formula	symmetry	functional	remark	ΔH_mix relative to CdSiAs2 (I-42d) and CdSiN2 (I-42d) [meV/atom]
Cd2Si2AsN3	C2	hybrid DFT (HSE06)	doubtful: it includes the strain energy of another functional's geometry	136.5